Simulation summary

## KLiNb2O6 in R3
MACE-MPA-0+D3(BJ) (machine-learned potential) results
remark: doubtful: it relaxed to a cell whose proportions differ from the given one's by over 8%
E_form: -2.6 eV/atom

## Sr2HfNbO6 in Pmmm
PBEsol results
E_form: -3.2 eV/atom

## NiSnSb2 in R3m
PBEsol results
E_form: 0.1 eV/atom

## AlInN2 in R-3m
PET-OMAD-S+D3(BJ) (machine-learned potential) results
E_form: -0.6 eV/atom

## CoCuAl2 in P4/mmm
RPBE results
remark: doubtful: it includes the strain energy of another functional's geometry
E_form: -0.4 eV/atom

## scandium sesquitelluride (Sc2Te3) in R-3m
LDA results
E_form: -1.2 eV/atom

## EuNi4C in P6/mmm
PBE+U results
E_form: -0.1 eV/atom

## copper dichloride (CuCl2) in P4/mmm
PBE+D3(BJ) results
E_form: -0.3 eV/atom
experimental value: CuCl2 (C2/m): formation enthalpy -220.1 kJ/mol (298 K)

## MoVB2 in I41md
MACE-MPA-0 (machine-learned potential) results
E_form: -0.7 eV/atom

## Sc5PtSb3 in P63/mcm
PBE results
E_form: -0.9 eV/atom

## GST-124 (GeSb2Te4) in R3m
LDA results
remark: doubtful: it includes the strain energy of another functional's geometry
E_form: 0.0 eV/atom
experimental value: GeSb2Te4 (phase not stated): formation enthalpy -92 kJ/mol, or -0.136 eV/atom

## ScPdSn in F-43m
LDA results
E_form: -0.9 eV/atom

## Zr2TiSe6 in P-3m1
MACE-MPA-0 (machine-learned potential) results
E_form: -1.0 eV/atom

## ReSnS2Te2 in Imm2
PBEsol results
E_form: -0.2 eV/atom

## GeZrO3 in Pm-3m
PBE results
E_form: -2.0 eV/atom

## thallium lead triiodide (TlPbI3) in Cmcm
WC results
remark: doubtful: it includes the strain energy of another functional's geometry
E_form: -0.8 eV/atom

## Hg3Zn3P4 in P-43m
PET-OMat-S (machine-learned potential) results
E_form: 0.2 eV/atom

## Y3InGa2N6 in P3m1
r2SCAN results
E_form: -1.0 eV/atom

## TaNb4C5 in P-6m2
r2SCAN results
E_form: -0.3 eV/atom

## RuNiSi2 in P21
PBEsol results
E_form: -0.7 eV/atom

## ZrTaWC3 in P-3m1, 33% unlike-species pairs, P-3m1 ordering
PBEsol results
E_form: -0.5 eV/atom

## Al5NP3As in Imm2
PBEsol results
E_form: -0.6 eV/atom

## TaZrS4 in P-6m2
PBE+D3(BJ) results
E_form: -1.3 eV/atom

## HfZr2VS8 in P3m1
PBE results
remark: doubtful: it includes the strain energy of another functional's geometry
E_form: -1.3 eV/atom

## CuGaTi2S6 in P4/mmm
MACE-MPA-0 (machine-learned potential) results
E_form: -0.3 eV/atom

## fluorite-type PtGa2 in Fm-3m
PBE results
E_form: -0.5 eV/atom

## Ag2Cr3SbO8 in R-3m
PBE+U results
E_form: -1.8 eV/atom

## W3NbGeSi7 in Imm2
SevenNet-0 (machine-learned potential) results
E_form: -0.4 eV/atom

## wurtzite cadmium monoxide
PBEsol results
E_form: -1.0 eV/atom
experimental value: CdO (fcc, Fm-3m): formation enthalpy -258.2 kJ/mol (298 K)

## NbSiC2 in P3m1
PW91 results
remark: doubtful: it includes the strain energy of another functional's geometry
E_form: 0.0 eV/atom

## Na2SeO in P63mc
PBEsol results
E_form: -0.9 eV/atom

## delta-tungsten mononitride
PET-OMAD-S (machine-learned potential) results
E_form: -0.3 eV/atom
experimental value: formation enthalpy -24.5 kJ/mol (δ, WC-type, 298 K)